FeVO3 (R-3); r2SCANh; electronic band gap (r2SCANh hybrid meta-GGA): 1.02 eV; E_g,dir − E_g (r2SCANh): 0.23 eV
Cu(OH)F (copper(II) hydroxyfluoride) (Pna2_1, no. 33); r2SCANh; electronic band gap (r2SCANh hybrid meta-GGA): 2.60 eV; E_g,dir − E_g (r2SCANh): 0.22 eV